Calculated properties

| Crystal | Space group | Method | Calculated band gap [eV] |
|---|---|---|---|
| monoclinic CdHg4SeSTe3 | Pm | MS-PBEl | 0.00 |
| orthorhombic Zr8AlIn3 | Imm2 | r²SCAN | 0.00 |